Relaxed structures from a DFT study of interstitial O near the interface of HfO2/SiO2 on Si(110)

They can include metastable forms and reference structures, such as a clean host or a free molecule. Learned potentials proposed many of the starting structures, and made any amorphous part.

A periodic cell (H4Hf34O131Si122), relaxed in r2SCAN:
291
Lattice="10.8885 0 0 0 11.549 0 -0.6497 0.8591 35.8661" pbc="T T T"
Si 2.39 5.848 0.152
Si 8.017 6 0.249
Si 6.704 7.973 0.244
Si 2.544 9.866 0.235
Si 6.755 3.959 0.324
Si 1.183 7.912 0.299
Si 7.901 10.035 0.329
Si 1.226 0.224 0.548
Si 6.492 0.374 0.515
Si 8.096 2.046 0.505
Si 2.579 2.134 0.452
Si 1.095 3.936 0.515
Si 3.912 5.954 2.059
Si 5.347 4.065 2.25
Si 9.35 5.992 2.236
Si 5.285 7.898 2.158
Si 3.877 9.8 2.214
Si 10.731 7.925 2.262
Si 9.329 9.857 2.258
Si 5.172 0.205 2.392
Si 9.432 2.095 2.406
Si 3.917 2.176 2.367
Si 10.689 4.056 2.429
Si 10.773 0.176 2.45
Si 2.587 5.985 4.099
Si 6.589 7.876 4.132
Si 6.619 0.181 4.244
Si 7.981 2.113 4.248
Si 6.704 4.095 4.169
Si 8.028 6.012 4.168
Si 1.184 7.888 4.196
Si 2.559 9.792 4.192
Si 7.952 9.784 4.175
Si 1.245 0.185 4.319
Si 2.545 2.169 4.278
Si 1.201 4.09 4.291
Si 4.039 2.256 6.093
Si 5.373 4.148 6.082
Si 3.916 5.998 6.076
Si 9.351 5.963 6.12
Si 5.267 7.916 6.084
Si 10.728 7.859 6.133
Si 9.292 9.743 6.11
Si 3.902 9.828 6.135
Si 10.626 11.663 6.109
Si 5.255 0.226 6.157
Si 9.357 2.11 6.175
Si 10.726 4.046 6.209
O 2.145 0.962 8.05
Si 8 5.997 8.043
Si 6.589 7.885 8.025
Si 1 11.371 8.022
Si 6.621 0.21 8.065
Si 7.992 2.133 8.102
Si 2.828 2.425 8.075
Si 1.202 4.077 8.141
Si 6.656 4.074 8.062
Si 2.598 5.931 8.064
Si 1.196 7.781 8.061
Si 2.539 9.642 8.065
Si 7.947 9.798 8.063
Si 9.403 5.976 9.928
Si 10.601 11.655 9.912
Si 9.392 2.107 10.011
Si 3.921 5.953 10.043
Si -0.15 7.889 9.982
Si 5.236 7.913 9.958
Si 3.879 9.845 10.023
Si 9.283 9.752 10.009
Si 5.246 11.783 9.97
Si 3.997 2.257 10.084
Si -0.163 4.055 10.079
Si 5.396 4.112 10.057
Si 1.12 11.738 11.733
Si 2.369 2.185 11.83
Si 8.109 6.019 11.845
Si 6.67 7.863 11.804
Si 6.898 4.047 11.87
Si 1.242 7.874 11.884
Si 6.651 11.769 11.854
Si 8.11 2.053 11.99
Si 2.543 5.947 11.994
Si 7.989 9.802 11.976
Si 2.516 9.852 11.978
Si 1.027 4.077 12.137
Si 5.145 0.443 13.616
Si 3.815 2.339 13.599
Si 5.362 4.098 13.55
Si 5.359 8.001 13.704
Si -0.116 11.719 13.702
Si 4.052 6.004 13.823
Si 9.306 6.019 13.843
Si -0.057 7.801 13.806
Si 9.489 9.695 13.849
Si 4.09 9.929 13.763
Si 9.231 1.897 14.123
Si 10.449 3.997 14.169
O 1.251 11.846 14.675
H 5.862 0.724 14.862
H 8.309 6.236 14.93
O 6.36 8.334 14.965
O 3.26 2.77 15.129
O 5.607 3.944 15.222
O 0.872 7.84 15.198
O 3.473 5.463 15.306
O 8.761 9.346 15.299
O 8.243 1.477 15.405
O 3.855 9.724 15.394
O 0.267 4.226 15.674
Si 4.076 4.018 15.855
Si 7.275 9.233 15.941
O 6.837 10.792 16.113
Si 1.255 11.552 16.254
O 0.426 10.172 16.422
Si 7.611 0.586 16.63
Si 0.931 8.643 16.592
Si 3.448 9.935 16.923
O 0.501 1.181 17
O 2.697 11.375 16.953
Si -0.12 4.509 17.209
O 2.421 8.704 17.226
O 4.021 3.908 17.444
O 9.415 5.399 17.357
O 7.191 8.495 17.36
O 6.528 1.418 17.53
O 8.786 11.651 17.642
O -0.05 8.019 17.686
O 1.074 5.261 18.009
O 10.414 3.181 18.057
O 4.54 9.947 18.119
Si 0.474 1.936 18.405
O 7.055 5.887 18.641
Si 8.646 5.762 18.711
O 1.933 2.316 19.017
Si 6.512 1.805 19.114
O 8.985 7.337 19.172
Hf 6.854 7.939 19.189
Si 10.483 8.009 19.242
O 7.311 3.168 19.345
Hf 3.647 3.719 19.362
Hf 9.119 11.138 19.5
O -0.109 1.01 19.639
Si 1.259 5.557 19.616
O 4.774 7.912 19.666
Si 4.231 9.491 19.668
O 5.003 2.061 19.756
O 2.846 5.592 19.856
O 7.714 9.626 19.891
O 7.257 0.614 19.977
O 0.594 6.997 20.001
O 10.382 9.452 19.971
O 9.002 4.991 20.092
O 2.732 9.809 20.13
O 0.587 4.378 20.488
O 5.027 4.781 20.506
Hf 7.003 4.554 20.73
O 5.229 10.122 20.77
O 6.705 6.723 21.015
Hf 1.614 1.467 21.075
O 2.995 2.963 21.149
Hf 4.488 6.641 21.417
O 9.038 11.299 21.538
Hf 6.916 10.769 21.618
O 3.181 12.035 21.791
Hf 10.101 4.667 21.929
Hf 4.593 2.111 21.988
O 3.089 7.969 22.018
O 0.727 11.205 21.992
O 6.395 3.063 22.061
O 9.55 7.447 22.09
Hf 2.492 10.002 22.143
Hf 9.998 9.436 22.233
O 8.078 5.028 22.536
O 7.802 9.214 22.605
O 5.66 12.016 22.632
O 9.45 2.878 22.683
O 1.018 2.169 22.828
O 3.403 5.578 22.8
Hf 7.738 7.129 22.815
O 0.949 8.786 22.949
O 0.522 5.552 23.003
O 5.607 7.408 23.103
Hf 10.141 0.884 23.23
Hf 1.785 6.985 23.457
O 3.759 2.895 23.73
Hf 7.584 2.917 23.749
O 3.787 10.025 23.76
O 8.235 0.979 23.889
O 9.798 10.495 23.895
O 5.982 4.691 24.445
Hf 4.016 4.838 24.537
Hf 4.882 8.498 24.622
O 6.291 10.132 24.623
Hf 4.974 11.684 24.58
Hf 1.908 2.3 24.745
O 6.052 1.884 24.793
O 8.339 6.741 24.755
O 3.334 7.13 24.837
O 0.187 1.153 25.011
O 3.131 0.773 25.258
O 2.079 4.283 25.272
O 0.687 6.818 25.364
Hf 8.281 10.546 25.405
O 7.964 3.527 25.647
Hf 7.154 5.455 26.013
O 5.867 7.09 26
O 9.726 9.231 26.009
Hf 9.8 7.35 26.124
O 8.87 12.037 26.486
O 3.891 5.422 26.649
O 4.515 9.245 26.603
O 5.276 11.815 26.639
Hf 6.449 2.351 26.738
Hf 1.747 5.683 26.806
O 1.598 2.053 26.885
Hf -0.107 12.072 27.048
O 7.374 9.827 27.064
O 4.4 2.573 27.174
O 8.579 6.148 27.333
Hf 3.257 0.8 27.411
O 6.231 4.284 27.4
O 1.74 10.844 27.375
Hf 4.462 7.345 27.462
O 0.14 4.669 27.563
O 2.45 7.555 27.608
Hf 5.738 10.208 27.924
O -0.119 7.414 27.987
Hf 1.12 9.047 28.26
Hf 4.396 4.183 28.414
O 6.801 1.669 28.528
O -0.431 1.755 28.489
O 2.456 4.563 28.476
O -0.508 10.454 28.464
Hf 1.036 3.047 28.699
O 5.363 8.504 28.943
Hf 9.77 5.675 28.976
O 4.9 6.061 29.029
O 4.299 11.442 29.016
O 2.635 1.838 29.26
O 8.019 11.301 29.63
O 8.251 4.627 29.729
Si 9.481 10.631 29.81
Si 7.301 1.168 29.967
O 0.19 4.34 30.129
O 1.728 8.98 30.074
O 4.687 3.295 30.303
O 9.152 9.156 30.28
Hf 4.104 1.144 30.591
O 8.342 2.193 30.629
O 9.749 6.744 30.646
Hf 5.351 7.212 30.64
O 6.029 0.914 30.924
O -0.504 11.454 30.864
Si 8.169 3.745 31.073
O 7.218 7.506 31.062
Si 8.776 7.896 31.193
O 3.985 8.4 31.37
Si 2.389 8.482 31.485
O 0.416 2.296 31.613
Si 0.049 3.884 31.696
Si 5.186 4.041 31.707
O 4.812 5.586 31.711
O 6.783 3.9 31.883
O 1.794 7.026 31.875
Si -0.239 0.881 32.108
O 9.389 4.079 32.112
O 3.276 11.761 32.105
O 1.104 4.643 32.655
O 9.015 8.365 32.725
O 1.984 9.491 32.672
O 4.415 3.08 32.794
O 9.27 1.111 32.915
Si 2.267 11.015 33.126
O 0.842 11.768 33.094
Si 1.287 6.188 33.151
O -0.181 6.627 33.639
Si 9.584 7.691 34.057
Si 4.349 3.047 34.426
O 2.273 6.406 34.444
Si 8.954 1.152 34.49
O 2.748 10.951 34.685
O 8.411 6.898 34.841
O 8.131 2.492 34.904
O 2.807 3.065 34.91
O 5.117 4.4 34.917
H 5.156 8.814 34.915
O 8.173 11.328 34.885
O 5.029 1.681 34.989
O -0.632 8.838 34.982
O -0.518 1.26 35.222
H -0.509 4.617 35.25

A periodic cell (H4Hf34O131Si122), relaxed in r2SCAN:
291
Lattice="10.8885 0 0 0 11.549 0 -0.6497 0.8591 35.8661" pbc="T T T"
Si 2.357 5.861 0.144
Si 7.984 6.006 0.237
Si 6.668 7.977 0.214
Si 2.494 9.881 0.217
Si 6.716 3.973 0.299
Si 1.144 7.919 0.294
Si 7.87 10.037 0.299
Si 1.173 0.259 0.431
Si 2.547 2.154 0.446
Si 6.462 0.38 0.491
Si 8.056 2.063 0.457
Si 1.061 3.953 0.51
Si 3.875 5.971 2.047
Si 5.254 7.909 2.14
Si 5.311 4.089 2.232
Si 9.297 5.983 2.246
Si 3.837 9.81 2.204
Si 9.269 9.835 2.229
Si 10.677 0.173 2.263
Si 10.69 7.916 2.262
Si 5.138 0.213 2.37
Si 9.379 2.117 2.361
Si 3.895 2.193 2.359
Si 10.659 4.061 2.424
Si 1.171 0.194 4.075
Si 2.566 5.993 4.102
Si 6.556 7.877 4.125
Si 6.59 0.191 4.216
Si 7.906 2.148 4.191
Si 6.605 4.101 4.191
Si 7.989 6.005 4.201
Si 1.161 7.899 4.191
Si 2.517 9.815 4.188
Si 7.911 9.789 4.155
Si 2.495 2.15 4.252
Si 1.18 4.093 4.285
Si 10.515 0.205 5.798
Si 9.278 2.172 6.101
Si 5.259 4.061 6.126
Si 3.895 5.986 6.09
Si 9.369 5.998 6.138
Si 5.254 7.908 6.091
Si 10.738 7.924 6.147
Si 3.902 9.835 6.142
Si 9.269 9.785 6.072
Si 5.264 0.206 6.151
Si 3.898 2.128 6.165
Si 10.719 4.057 6.213
O 0.81 0.193 6.898
Si 7.996 5.994 8.042
Si 6.613 7.902 8.028
Si 6.631 0.213 8.072
Si 8.005 2.135 8.095
Si 6.64 4.059 8.058
Si 2.575 5.975 8.072
Si 1.241 7.932 8.077
Si 7.98 9.824 8.06
Si 2.695 2.199 8.197
Si 1.222 4.043 8.152
Si 2.709 9.773 8.196
Si 1.497 0.202 8.356
Si 9.427 6.008 9.918
Si 9.426 2.138 10.014
Si 3.937 5.939 10.043
Si -0.117 7.927 9.985
Si 5.319 7.86 10
Si 9.373 9.823 9.979
Si -0.171 11.739 9.951
Si 5.321 11.764 10.025
Si 4.001 2.188 10.119
Si -0.142 4.087 10.083
Si 5.384 4.072 10.054
Si 4.02 9.796 10.134
Si 6.759 7.867 11.828
Si 1.161 11.747 11.817
Si 2.402 2.189 11.888
Si 6.916 4.05 11.859
Si 8.16 6.009 11.853
Si 1.272 7.88 11.896
Si 6.726 11.782 11.896
Si 8.159 2.074 12.007
Si 2.572 5.951 12.003
Si 8.076 9.826 11.965
Si 2.559 9.851 12.019
Si 1.052 4.084 12.145
Si 5.189 0.455 13.635
Si 3.864 2.357 13.632
Si 5.407 4.116 13.562
Si 5.412 8.012 13.709
Si 4.091 6.018 13.824
Si -0.017 7.797 13.825
Si 4.137 9.939 13.791
Si -0.083 11.718 13.762
Si 9.344 6.012 13.857
Si 9.536 9.693 13.871
Si 9.269 1.907 14.15
Si 10.489 4 14.191
O 1.288 11.839 14.727
H 5.88 0.741 14.895
H 8.336 6.235 14.933
O 6.39 8.322 14.993
O 3.318 2.789 15.163
O 5.659 3.977 15.235
O 0.912 7.827 15.217
O 3.52 5.487 15.314
O 8.79 9.336 15.308
O 8.268 1.489 15.423
O 3.909 9.747 15.423
O 0.312 4.23 15.693
Si 4.13 4.048 15.873
Si 7.307 9.232 15.956
O 6.87 10.792 16.112
Si 1.282 11.535 16.302
O 0.459 10.15 16.459
Si 7.633 0.587 16.64
Si 0.978 8.622 16.615
Si 3.491 9.934 16.95
O 0.509 1.159 17.033
O 2.722 11.364 17.004
Si -0.093 4.509 17.224
O 2.474 8.689 17.235
O 9.442 5.402 17.364
O 7.227 8.506 17.38
O 6.544 1.411 17.541
O 4.069 3.942 17.462
O 0.005 7.991 17.712
O 8.802 11.647 17.657
O 1.098 5.253 18.035
O 10.427 3.18 18.062
O 4.584 9.947 18.145
Si 0.482 1.936 18.425
O 7.077 5.885 18.646
Si 8.668 5.762 18.716
O 1.946 2.316 19.024
Si 6.526 1.797 19.126
O 9.007 7.335 19.178
Hf 6.872 7.936 19.203
Si 10.509 7.999 19.262
O 7.33 3.157 19.357
Hf 3.665 3.719 19.37
Hf 9.131 11.128 19.514
Si 1.274 5.547 19.643
O -0.104 1.018 19.663
O 4.791 7.904 19.675
Si 4.256 9.484 19.688
O 5.015 2.058 19.762
O 2.86 5.59 19.883
O 7.732 9.616 19.922
O 7.265 0.603 19.991
O 0.603 6.982 20.036
O 10.403 9.446 19.981
O 9.021 4.987 20.097
O 2.754 9.806 20.134
O 0.602 4.359 20.503
O 5.043 4.778 20.51
Hf 7.019 4.551 20.733
O 5.249 10.103 20.801
O 6.721 6.72 21.022
Hf 1.625 1.47 21.082
O 3.008 2.964 21.156
Hf 4.496 6.635 21.423
O 9.054 11.291 21.549
Hf 6.932 10.768 21.647
O 3.19 12.034 21.798
Hf 10.109 4.655 21.938
Hf 4.602 2.111 21.995
O 3.098 7.963 22.023
O 0.739 11.205 21.998
O 6.404 3.06 22.065
O 9.555 7.447 22.099
Hf 2.499 9.999 22.145
Hf 10.009 9.432 22.248
O 8.087 5.023 22.537
O 7.821 9.217 22.647
O 5.659 12.014 22.637
O 9.451 2.872 22.696
O 1.02 2.173 22.829
O 3.407 5.573 22.805
Hf 7.746 7.122 22.823
O 0.526 5.548 23.009
O 0.959 8.782 22.953
O 5.617 7.4 23.108
Hf 10.148 0.88 23.227
Hf 1.791 6.98 23.46
O 3.761 2.889 23.738
Hf 7.585 2.902 23.754
O 3.781 10.018 23.766
O 8.225 0.957 23.865
O 9.828 10.501 23.908
O 5.981 4.675 24.45
Hf 4.016 4.831 24.543
Hf 4.883 8.492 24.623
O 6.28 10.13 24.617
Hf 4.957 11.677 24.579
Hf 1.905 2.302 24.747
O 6.052 1.869 24.795
O 8.341 6.701 24.756
O 3.336 7.125 24.841
O 0.178 1.167 25.011
O 3.114 0.764 25.255
O 2.076 4.282 25.274
O 0.691 6.813 25.364
Hf 8.271 10.535 25.383
O 7.959 3.509 25.654
Hf 7.148 5.438 26.019
O 5.868 7.08 25.999
O 9.685 9.192 25.981
Hf 9.794 7.32 26.121
O 8.863 12.027 26.466
O 4.515 9.239 26.601
O 5.253 11.805 26.636
Hf 6.437 2.336 26.738
O 3.888 5.416 26.652
Hf 1.744 5.681 26.81
O 1.592 2.05 26.884
Hf -0.119 12.07 27.038
O 7.364 9.838 27.055
O 4.386 2.567 27.168
O 8.569 6.135 27.34
Hf 3.243 0.791 27.409
O 6.227 4.265 27.407
O 1.726 10.838 27.374
Hf 4.461 7.342 27.459
O 0.132 4.666 27.563
O 2.447 7.552 27.61
Hf 5.735 10.21 27.926
O -0.124 7.403 27.985
Hf 1.11 9.038 28.258
Hf 4.386 4.174 28.411
O 10.353 10.437 28.428
O 6.769 1.622 28.52
O -0.446 1.753 28.476
O 2.446 4.558 28.48
Hf 1.025 3.04 28.693
O 5.366 8.498 28.938
Hf 9.762 5.664 28.982
O 4.898 6.052 29.022
O 4.28 11.432 29.016
O 2.619 1.83 29.26
O 7.988 11.272 29.63
O 8.233 4.627 29.732
Si 9.46 10.612 29.779
Si 7.277 1.145 29.964
O 0.171 4.316 30.133
O 1.708 8.97 30.074
O 4.675 3.282 30.294
O 9.153 9.135 30.258
Hf 4.082 1.131 30.59
O 8.319 2.185 30.598
Hf 5.347 7.2 30.63
O 9.748 6.73 30.652
O -0.516 11.45 30.81
O 6.009 0.901 30.93
O 7.215 7.493 31.05
Si 8.147 3.729 31.065
Si 8.771 7.886 31.184
O 3.971 8.381 31.351
Si 2.377 8.456 31.476
O 0.393 2.274 31.631
Si 0.026 3.861 31.702
Si 5.168 4.029 31.698
O 4.805 5.576 31.701
O 6.764 3.876 31.88
O 1.783 6.998 31.861
Si -0.276 0.85 32.079
O 9.364 4.053 32.111
O 3.241 11.745 32.094
O 1.073 4.63 32.661
O 8.994 8.368 32.714
O 1.985 9.452 32.677
O 9.203 1.056 32.848
O 4.38 3.078 32.781
Si 1.261 6.179 33.145
Si 2.235 10.987 33.109
O 0.792 11.701 33.054
O -0.204 6.632 33.627
Si 9.559 7.693 34.048
Si 8.935 1.174 34.43
Si 4.309 3.059 34.412
O 2.243 6.407 34.439
O 2.713 10.945 34.671
O 8.389 6.899 34.836
O 8.089 2.496 34.856
O 2.769 3.084 34.9
O 5.072 4.417 34.896
H 5.108 8.793 34.895
O 8.212 11.347 34.912
O -0.484 1.38 35.042
O 4.986 1.691 34.974
O 10.222 8.844 34.974
H -0.544 4.631 35.247

A periodic cell (H4Hf34O131Si122, charge +1, net moment 1 μB), relaxed in r2SCAN:
291
Lattice="10.8885 0 0 0 11.549 0 -0.6497 0.8591 35.8661" pbc="T T T"
Si 2.352 5.846 0.131
Si 7.977 5.99 0.204
Si 6.661 7.967 0.207
Si 2.483 9.859 0.203
Si 6.712 3.952 0.302
Si 1.13 7.904 0.286
Si 7.864 10.021 0.303
Si 2.537 2.124 0.422
Si 1.175 0.223 0.513
Si 6.447 0.358 0.485
Si 8.051 2.033 0.462
Si 1.05 3.928 0.454
Si 3.875 5.963 2.047
Si 5.238 7.918 2.119
Si 5.299 4.062 2.226
Si 9.29 5.979 2.204
Si 3.807 9.795 2.175
Si 9.292 9.843 2.238
Si 5.11 0.18 2.349
Si 3.881 2.173 2.338
Si 10.693 7.905 2.261
Si 10.733 0.157 2.42
Si 9.39 2.08 2.357
Si 10.646 4.041 2.361
Si 7.877 2.071 4.147
Si 2.565 5.981 4.095
Si 7.899 6.027 4.096
Si 6.537 7.925 4.094
Si 6.558 0.148 4.184
Si 1.176 4.085 4.21
Si 6.605 4.067 4.173
Si 1.159 7.887 4.189
Si 2.544 9.784 4.183
Si 7.965 9.8 4.183
Si 1.219 0.18 4.276
Si 2.516 2.148 4.25
Si 10.457 4.064 5.901
Si 9.243 2.071 6.039
Si 9.233 6.046 5.998
Si 5.271 0.194 6.143
Si 10.704 0.201 6.134
Si 5.284 4.054 6.12
Si 3.902 5.97 6.084
Si 5.27 7.881 6.08
Si 10.72 7.871 6.128
Si 3.917 9.813 6.12
Si 9.351 9.808 6.124
Si 3.92 2.14 6.15
O 0.165 4.059 7.415
Si 1.216 0.216 8.021
Si 6.646 4.051 8.049
Si 8.021 5.961 8.019
Si 6.626 7.877 8.015
Si 6.651 0.212 8.065
Si 2.649 2.095 8.129
Si 8.034 2.138 8.082
Si 2.655 5.993 8.119
Si 1.221 7.885 8.054
Si 2.567 9.817 8.057
Si 7.987 9.801 8.057
Si 1.404 4.051 8.466
Si 9.462 5.978 9.905
Si -0.172 11.722 9.878
Si 9.447 2.147 10.022
Si 5.35 4.025 10.021
Si -0.112 7.909 9.983
Si 5.296 7.899 9.967
Si 3.92 9.827 10.027
Si 9.366 9.815 9.978
Si 5.317 11.729 10.004
Si 3.958 2.116 10.074
Si 3.978 5.954 10.08
Si -0.083 4.069 10.281
Si 6.893 4.031 11.821
Si 8.139 5.997 11.808
Si 6.748 7.892 11.791
Si 1.14 11.731 11.766
Si 2.404 2.153 11.881
Si 1.266 7.872 11.9
Si 6.711 11.761 11.885
Si 8.148 2.051 11.995
Si 2.589 5.943 12.034
Si 2.558 9.837 11.986
Si 8.089 9.819 11.971
Si 1.089 4.071 12.294
Si 5.197 0.429 13.639
Si 3.864 2.336 13.628
Si 5.412 4.089 13.552
Si 5.435 8 13.698
Si -0.092 11.717 13.73
Si 4.104 6.018 13.84
Si 9.321 5.993 13.828
Si -0.032 7.778 13.827
Si 4.127 9.923 13.781
Si 9.535 9.691 13.881
Si 9.247 1.9 14.144
Si 10.488 3.985 14.232
O 1.278 11.873 14.683
H 5.875 0.737 14.901
H 8.308 6.206 14.9
O 6.418 8.339 14.959
O 3.324 2.778 15.151
O 5.667 3.957 15.217
O 0.886 7.801 15.219
O 3.542 5.47 15.316
O 8.803 9.335 15.318
O 8.256 1.477 15.411
O 3.902 9.684 15.4
O 0.294 4.232 15.72
Si 4.143 4.027 15.88
Si 7.315 9.232 15.964
O 6.874 10.791 16.106
Si 1.289 11.547 16.261
O 0.469 10.158 16.391
Si 0.957 8.627 16.605
Si 7.636 0.584 16.651
Si 3.483 9.916 16.93
O 2.741 11.361 16.931
O 0.532 1.165 17.016
O 2.451 8.689 17.225
Si -0.107 4.508 17.255
O 9.429 5.398 17.373
O 7.212 8.492 17.371
O 6.547 1.414 17.539
O 4.083 3.92 17.461
O 8.816 11.649 17.647
O -0.027 8.03 17.706
O 1.091 5.262 18.039
O 10.426 3.166 18.072
O 4.568 9.939 18.126
Si 0.496 1.928 18.422
O 7.069 5.895 18.645
Si 8.657 5.768 18.727
O 1.955 2.318 19.021
Si 6.526 1.807 19.127
O 9.003 7.341 19.183
Hf 6.866 7.942 19.214
O 7.323 3.172 19.348
Si 10.5 8.012 19.264
Hf 3.668 3.723 19.383
Hf 9.134 11.136 19.518
Si 1.277 5.559 19.647
O -0.087 1.003 19.651
O 4.787 7.912 19.675
Si 4.25 9.491 19.682
O 5.017 2.062 19.763
O 2.864 5.596 19.875
O 7.734 9.628 19.899
O 7.273 0.616 19.984
O 0.611 7 20.022
O 10.401 9.456 19.985
O 9.017 4.992 20.102
O 2.753 9.819 20.133
O 0.601 4.375 20.505
O 5.042 4.783 20.519
Hf 7.017 4.553 20.742
O 5.255 10.121 20.776
O 6.723 6.727 21.02
Hf 1.628 1.468 21.09
O 3.011 2.967 21.158
Hf 4.497 6.644 21.433
O 9.053 11.301 21.548
Hf 6.932 10.777 21.64
O 3.194 12.038 21.805
Hf 10.111 4.665 21.947
Hf 4.605 2.115 22.008
O 3.098 7.972 22.022
O 0.739 11.209 22.004
O 6.409 3.061 22.067
O 9.562 7.451 22.101
Hf 2.503 10.004 22.153
Hf 10.012 9.439 22.25
O 8.089 5.031 22.544
O 7.815 9.218 22.618
O 5.667 12.016 22.641
O 9.458 2.879 22.699
O 1.026 2.175 22.835
O 3.409 5.581 22.808
Hf 7.751 7.132 22.825
O 0.531 5.553 23.015
O 0.962 8.791 22.96
O 5.619 7.408 23.108
Hf 10.15 0.887 23.241
Hf 1.793 6.988 23.468
O 3.766 2.899 23.74
Hf 7.591 2.913 23.761
O 3.795 10.025 23.767
O 8.236 0.973 23.885
O 9.811 10.499 23.908
O 5.987 4.689 24.45
Hf 4.022 4.842 24.548
Hf 4.893 8.498 24.63
O 6.298 10.133 24.628
Hf 4.975 11.682 24.59
O 6.057 1.882 24.799
Hf 1.913 2.306 24.753
O 8.345 6.737 24.761
O 3.343 7.133 24.842
O 0.189 1.163 25.018
O 3.132 0.774 25.263
O 2.083 4.288 25.279
O 0.693 6.824 25.368
Hf 8.284 10.545 25.412
O 7.967 3.524 25.657
Hf 7.157 5.453 26.02
O 5.872 7.09 26.005
O 9.726 9.227 26.014
Hf 9.803 7.347 26.129
O 8.869 12.042 26.488
O 4.522 9.249 26.607
O 5.276 11.815 26.647
Hf 6.45 2.35 26.745
O 3.892 5.426 26.655
Hf 1.747 5.689 26.814
O 1.6 2.056 26.889
O 7.377 9.83 27.073
Hf -0.108 12.077 27.052
O 4.397 2.575 27.172
O 8.579 6.15 27.339
Hf 3.256 0.801 27.414
O 6.232 4.284 27.405
O 1.739 10.848 27.375
Hf 4.465 7.35 27.466
O 0.138 4.669 27.566
O 2.453 7.561 27.609
Hf 5.741 10.213 27.932
O -0.113 7.407 27.99
Hf 1.119 9.05 28.253
Hf 4.393 4.186 28.41
O 6.789 1.663 28.536
O -0.43 1.756 28.496
O 2.454 4.57 28.483
O -0.512 10.455 28.457
Hf 1.036 3.05 28.696
Hf 9.768 5.672 28.977
O 4.899 6.063 29.032
O 5.358 8.509 28.952
O 4.295 11.443 29.022
O 2.633 1.842 29.264
O 8.014 11.304 29.639
O 8.242 4.634 29.736
Si 9.474 10.627 29.8
Si 7.293 1.169 29.975
O 0.181 4.33 30.134
O 1.726 8.987 30.069
O 4.688 3.295 30.294
O 9.138 9.149 30.256
Hf 4.097 1.145 30.591
O 8.333 2.199 30.631
O 9.751 6.742 30.65
Hf 5.342 7.214 30.64
O 6.022 0.916 30.936
O -0.501 11.438 30.859
Si 8.157 3.749 31.076
O 7.212 7.495 31.059
Si 8.768 7.894 31.175
O 3.976 8.401 31.38
Si 2.381 8.484 31.477
O 0.401 2.29 31.634
Si 0.034 3.878 31.699
Si 5.176 4.043 31.696
O 4.798 5.587 31.714
O 6.772 3.901 31.89
O 1.782 7.026 31.864
Si -0.255 0.869 32.101
O 9.376 4.077 32.12
O 3.252 11.766 32.107
O 1.085 4.645 32.661
O 9.002 8.378 32.707
O 1.962 9.486 32.667
O 4.391 3.076 32.774
O 9.239 1.084 32.891
Si 1.27 6.193 33.136
Si 2.242 11.012 33.114
O 0.812 11.76 33.11
O -0.191 6.643 33.642
Si 9.549 7.688 34.034
Si 4.31 3.035 34.398
O 2.256 6.412 34.436
Si 8.904 1.148 34.455
O 2.721 10.938 34.681
O 8.368 6.881 34.798
O 8.058 2.481 34.853
O 2.768 3.048 34.888
O 5.066 4.388 34.911
H 5.111 8.811 34.881
O 8.141 11.32 34.872
O 4.987 1.667 34.965
O 10.184 8.829 34.997
O -0.583 1.296 35.212
H -0.53 4.602 35.172
